Simulation summary

1. monoclinic Na2Al2S3Te (C2, No. 5): DFT (PBEsol) (remark: doubtful) harmonic mean of the directional hole effective masses 1.464 m_e
2. orthorhombic P2Se5 (phosphorus pentaselenide) (Fdd2, No. 43): DFT (PBEsol) harmonic mean of the directional hole effective masses 0.967 m_e
3. Na2ZnGeTe4 (I-4): DFT (r2SCAN) harmonic mean of the directional hole effective masses 0.434 m_e
4. HfSi2GeO8 (Cmm2): DFT (PBEsol) harmonic mean of the directional hole effective masses 1.706 m_e, G_Hill 143.9 GPa, Hill Young's modulus E_H 361.7 GPa, Poisson's ratio from the Hill-averaged bulk and shear moduli 0.257, polycrystalline P-wave velocity 8.269 km/s
5. trigonal LiSrCuCl6 (P312, No. 149): DFT (r2SCAN) (remark: doubtful) harmonic mean of the directional hole effective masses 4.834 m_e
6. rhombohedral KCaI3 (potassium calcium iodide) (R-3, No. 148): DFT (PBEsol) (remark: doubtful) harmonic mean of the directional hole effective masses 1.014 m_e
7. monoclinic ScPS2Se2 (C2, No. 5): DFT (PBEsol) harmonic mean of the directional hole effective masses 1.083 m_e, G_Hill 15.25 GPa, Hill Young's modulus E_H 38.63 GPa, Poisson's ratio from the Hill-averaged bulk and shear moduli 0.267, polycrystalline P-wave velocity 3.725 km/s
8. rhombohedral AuScS2 (R-3m, No. 166): SG4 harmonic mean of the directional hole effective masses 0.385 m_e, G_Hill 16.04 GPa, Hill Young's modulus E_H 44.70 GPa, elastic stiffness coefficient c11 77.04 GPa, elastic stiffness coefficient c12 34.84 GPa
9. tetragonal In2CS (I-42d, No. 122): DFT (PBEsol) harmonic mean of the directional hole effective masses 0.170 m_e, G_Hill 37.76 GPa, Hill Young's modulus E_H 98.80 GPa, elastic stiffness coefficient c11 119.0 GPa, elastic stiffness coefficient c12 69.68 GPa
10. tetragonal K2RbNbO4 (I-4, No. 82): MVS (remark: doubtful) harmonic mean of the directional hole effective masses 4.461 m_e
11. tetragonal CaMgSe2 (P4/mmm, No. 123): DFT (r2SCAN) harmonic mean of the directional hole effective masses 0.383 m_e
12. Be2HgZnTe4 (Cm): DFT (PBEsol) harmonic mean of the directional hole effective masses 0.225 m_e, G_Hill 25.46 GPa, Hill Young's modulus E_H 65.57 GPa, Poisson's ratio from the Hill-averaged bulk and shear moduli 0.288, polycrystalline P-wave velocity 3.697 km/s
13. tetragonal RbMg4P2As (P4/mmm, No. 123): mBJ (remark: doubtful) harmonic mean of the directional hole effective masses 1.107 m_e
14. trigonal AlGa3Se4F4 (P3m1, No. 156): PBEsol+D3 harmonic mean of the directional hole effective masses 0.493 m_e
15. NaAgHgSiSeTe3 (P1): DFT (PBEsol) (remark: doubtful) harmonic mean of the directional hole effective masses 0.722 m_e
16. monoclinic BaHBr2 (P2/m, No. 10): DFT (PBEsol) (remark: doubtful) harmonic mean of the directional hole effective masses 0.878 m_e